Calculations on Zn-Hf co-doped wurtzite GaN with 8.33% Zn and 8.33% Hf on the cation sites (stress-free, one quasi-random Ga40Zn4Hf4N48 cell) with r²SCAN+rVV10 (remark: this method missed its lab check) yield an in-plane optical dielectric constant (perpendicular to c) of 5.66 and a high-frequency dielectric constant parallel to the c axis of 5.88.
Calculations on wurtzite AlN alloyed with Y at 16.7% of cation sites, where Y-containing and Y-free basal cation planes alternate (stress-free, Al40Y8N48 cell) with LDA (remark: the same calculation in r2SCAN+rVV10 missed its lab check) yield an in-plane optical dielectric constant (perpendicular to c) of 5.17 and a high-frequency dielectric constant parallel to the c axis of 5.14.
With PBEsol, we obtain for wurtzite-structure Al$_{0.75}$Sc$_{0.25}$N with 6.25% cation-site occupancy by hafnium and 2.08% charge-compensating metal-site vacancies ((0001) film at +2% biaxial strain, one quasi-random Al32Sc12Hf3N48 cell) (remark: the same calculation in r2SCAN+rVV10 missed its lab check) an in-plane optical dielectric constant (perpendicular to c) of 5.47 and a high-frequency dielectric constant parallel to the c axis of 5.94.
Calculations on Zn-Zr co-doped wurtzite Al$_{0.75}$Sc$_{0.25}$N with 8.33% Zn and 8.33% Zr on the cation sites (stress-free, one quasi-random Al28Sc12Zr4Zn4N48 cell) with PBEsol (remark: the same calculation in r2SCAN+rVV10 missed its lab check) yield an in-plane optical dielectric constant (perpendicular to c) of 5.77 and a high-frequency dielectric constant parallel to the c axis of 6.14.
Calculations on Sc-substituted wurtzite GaN (41.7% cation-site substitution) ((0001) film at +1% biaxial strain, one quasi-random Ga28Sc20N48 cell) with r²SCAN+rVV10 (remark: this method missed its lab check) yield an in-plane optical dielectric constant (perpendicular to c) of 5.87 and a high-frequency dielectric constant parallel to the c axis of 6.06.
Calculations on In-substituted wurtzite GaN (41.7% cation-site substitution) (stress-free, one quasi-random Ga28In20N48 cell) with PBEsol (remark: the same calculation in r2SCAN+rVV10 missed its lab check) yield an in-plane optical dielectric constant (perpendicular to c) of 7.25 and a high-frequency dielectric constant parallel to the c axis of 7.48.
With HSE06, we obtain for Li-Ti co-doped wurtzite GaN with 4.17% Li and 8.33% Ti on the cation sites (stress-free, one quasi-random Ga42Ti4Li2N48 cell) (remark: the same calculation in r2SCAN+rVV10 missed its lab check) an in-plane optical dielectric constant (perpendicular to c) of 5.29 and a high-frequency dielectric constant parallel to the c axis of 5.45.
With r²SCAN+rVV10, we obtain for Yb-substituted wurtzite GaN (33.3% cation-site substitution) (stress-free, one quasi-random Ga32Yb16N48 cell) (remark: this method missed its lab check) an in-plane optical dielectric constant (perpendicular to c) of 5.82 and a high-frequency dielectric constant parallel to the c axis of 5.93.
With PBEsol, we obtain for La-substituted wurtzite Al$_{0.75}$Sc$_{0.25}$N (8.33% cation-site substitution) ((0001) film at +3% biaxial strain, one quasi-random Al32Sc12La4N48 cell) (remark: the same calculation in r2SCAN+rVV10 missed its lab check) an in-plane optical dielectric constant (perpendicular to c) of 5.83 and a high-frequency dielectric constant parallel to the c axis of 6.09.
With LDA, we obtain for Lu-substituted wurtzite GaN (8.33% cation-site substitution) ((0001) film at -1% biaxial strain, one quasi-random Ga44Lu4N48 cell) (remark: the same calculation in r2SCAN+rVV10 missed its lab check) an in-plane optical dielectric constant (perpendicular to c) of 5.76 and a high-frequency dielectric constant parallel to the c axis of 6.00.
Calculations on Gd-substituted wurtzite GaN (16.7% cation-site substitution) ((0001) film at -1% biaxial strain, one quasi-random Ga40Gd8N48 cell) with LDA (remark: the same calculation in r2SCAN+rVV10 missed its lab check) yield an in-plane optical dielectric constant (perpendicular to c) of 6.21 and a high-frequency dielectric constant parallel to the c axis of 6.37.
Calculations on B-substituted wurtzite GaN (4.17% cation-site substitution) (stress-free, one quasi-random Ga46B2N48 cell) with r²SCAN+rVV10 (remark: this method missed its lab check) yield an in-plane optical dielectric constant (perpendicular to c) of 5.38 and a high-frequency dielectric constant parallel to the c axis of 5.55.
With PBEsol, we obtain for Yb-substituted wurtzite GaN (8.33% cation-site substitution) (stress-free, one quasi-random Ga44Yb4N48 cell) (remark: the same calculation in r2SCAN+rVV10 missed its lab check) an in-plane optical dielectric constant (perpendicular to c) of 6.01 and a high-frequency dielectric constant parallel to the c axis of 6.20.
Calculations on Ca-Zr co-doped wurtzite AlN with 16.7% Ca and 16.7% Zr on the cation sites ((0001) film at +2% biaxial strain, one quasi-random Al32Ca8Zr8N48 cell) with LDA (remark: the same calculation in r2SCAN+rVV10 missed its lab check) yield an in-plane optical dielectric constant (perpendicular to c) of 5.59 and a high-frequency dielectric constant parallel to the c axis of 5.82.
With r²SCAN+rVV10, we obtain for Mg-Si co-doped wurtzite GaN with 25% Mg and 25% Si on the cation sites (stress-free, one quasi-random Ga24Mg12Si12N48 cell) (remark: this method missed its lab check) an in-plane optical dielectric constant (perpendicular to c) of 4.84 and a high-frequency dielectric constant parallel to the c axis of 4.99.
With PBEsol, we obtain for wurtzite AlN with Li on 4.17% of the cation sites and Si on 8.33% of the cation sites (stress-free, one quasi-random Al42Si4Li2N48 cell) (remark: the same calculation in r2SCAN+rVV10 missed its lab check) an in-plane optical dielectric constant (perpendicular to c) of 4.56 and a high-frequency dielectric constant parallel to the c axis of 4.79.
With HSE06, we obtain for wurtzite ZnO with Mg on 50% of the cation sites, with the dopants confined to every second basal plane (stress-free, Zn24Mg24O48 cell) (remark: the same calculation in r2SCAN+rVV10 missed its lab check) an in-plane optical dielectric constant (perpendicular to c) of 3.20 and a high-frequency dielectric constant parallel to the c axis of 3.20.
With PBEsol, we obtain for wurtzite GaN with Ti on 12.5% of the cation sites and compensating vacancies on 4.17% of the cation sites (stress-free, one quasi-random Ga40Ti6N48 cell) (remark: the same calculation in r2SCAN+rVV10 missed its lab check) an in-plane optical dielectric constant (perpendicular to c) of 6.14 and a high-frequency dielectric constant parallel to the c axis of 6.32.
Calculations on the wurtzite polymorph of AlN with As substituting for 4.17 of every 100 anions (stress-free, Al48N46As2 cell) with HSE06 (remark: the same calculation in r2SCAN+rVV10 missed its lab check) yield an in-plane optical dielectric constant (perpendicular to c) of 4.37 and a high-frequency dielectric constant parallel to the c axis of 4.62.
With HSE06, we obtain for Y-substituted wurtzite Al$_{0.67}$Sc$_{0.33}$N (2.08% cation-site substitution) (stress-free, one quasi-random Al31Sc16YN48 cell) (remark: the same calculation in r2SCAN+rVV10 missed its lab check) an in-plane optical dielectric constant (perpendicular to c) of 4.79 and a high-frequency dielectric constant parallel to the c axis of 5.00.
Calculations on wurtzite AlN with Ca on 6.25% of the cation sites and compensating vacancies on 2.08% of the N sites (stress-free, one quasi-random Al45Ca3N47 cell) with r2SCAN (remark: the same calculation in r2SCAN+rVV10 missed its lab check) yield an in-plane optical dielectric constant (perpendicular to c) of 4.37 and a high-frequency dielectric constant parallel to the c axis of 4.57.
Calculations on wurtzite AlN alloyed with La at 16.7% of cation sites, where La-containing and La-free basal cation planes alternate (stress-free, Al40La8N48 cell) with PBEsol (remark: the same calculation in r2SCAN+rVV10 missed its lab check) yield an in-plane optical dielectric constant (perpendicular to c) of 5.80 and a high-frequency dielectric constant parallel to the c axis of 5.63.
With r²SCAN+rVV10, we obtain for wurtzite GaN with Lu on 33.3% of the cation sites ((0001) film at -1% biaxial strain, one quasi-random Ga32Lu16N48 cell) (remark: this method missed its lab check) an in-plane optical dielectric constant (perpendicular to c) of 5.79 and a high-frequency dielectric constant parallel to the c axis of 5.93.
With LDA, we obtain for Mg-Si co-doped wurtzite AlN with 8.33% Mg and 8.33% Si on the cation sites ((0001) film at -2% biaxial strain, one quasi-random Al40Mg4Si4N48 cell) (remark: the same calculation in r2SCAN+rVV10 missed its lab check) an in-plane optical dielectric constant (perpendicular to c) of 4.44 and a high-frequency dielectric constant parallel to the c axis of 4.72.
With HSE06, we obtain for wurtzite ZnO with Cd on 8.33% of the cation sites (stress-free, one quasi-random Zn44Cd4O48 cell) (remark: the same calculation in r2SCAN+rVV10 missed its lab check) an in-plane optical dielectric constant (perpendicular to c) of 3.81 and a high-frequency dielectric constant parallel to the c axis of 3.86.
Calculations on wurtzite Al0.75Sc0.25N with Si on 6.25% of the cation sites and compensating vacancies on 2.08% of the cation sites ((0001) film at -2% biaxial strain, one quasi-random Al32Sc12Si3N48 cell) with PBEsol (remark: the same calculation in r2SCAN+rVV10 missed its lab check) yield an in-plane optical dielectric constant (perpendicular to c) of 5.19 and a high-frequency dielectric constant parallel to the c axis of 5.47.
Calculations on Y-substituted wurtzite GaN (8.33% cation-site substitution) (stress-free, one quasi-random Ga44Y4N48 cell) with r²SCAN+rVV10 (remark: this method missed its lab check) yield an in-plane optical dielectric constant (perpendicular to c) of 5.59 and a high-frequency dielectric constant parallel to the c axis of 5.73.
Calculations on Sr-Ge co-doped wurtzite AlN with 8.33% Sr and 8.33% Ge on the cation sites (stress-free, one quasi-random Al40Sr4Ge4N48 cell) with HSE06 (remark: the same calculation in r2SCAN+rVV10 missed its lab check) yield an in-plane optical dielectric constant (perpendicular to c) of 4.43 and a high-frequency dielectric constant parallel to the c axis of 4.57.
Calculations on La-substituted wurtzite AlN (16.7% cation-site substitution) (stress-free, one quasi-random Al40La8N48 cell) with LDA (remark: the same calculation in r2SCAN+rVV10 missed its lab check) yield an in-plane optical dielectric constant (perpendicular to c) of 5.57 and a high-frequency dielectric constant parallel to the c axis of 5.69.
With r2SCAN, we obtain for La-substituted wurtzite Ga$_{0.75}$Sc$_{0.25}$N (12.5% cation-site substitution) (stress-free, one quasi-random Ga30Sc12La6N48 cell) (remark: the same calculation in r2SCAN+rVV10 missed its lab check) an in-plane optical dielectric constant (perpendicular to c) of 6.18 and a high-frequency dielectric constant parallel to the c axis of 6.33.
Calculations on wurtzite GaN with Mg on 25% of the cation sites and Ti on 25% of the cation sites (stress-free, one quasi-random Ga24Mg12Ti12N48 cell) with LDA (remark: the same calculation in r2SCAN+rVV10 missed its lab check) yield an in-plane optical dielectric constant (perpendicular to c) of 6.34 and a high-frequency dielectric constant parallel to the c axis of 6.60.
Calculations on B-substituted wurtzite Al$_{0.67}$Sc$_{0.33}$N (12.5% cation-site substitution) (stress-free, one quasi-random Al26Sc16B6N48 cell) with PBEsol (remark: the same calculation in r2SCAN+rVV10 missed its lab check) yield an in-plane optical dielectric constant (perpendicular to c) of 5.69 and a high-frequency dielectric constant parallel to the c axis of 5.89.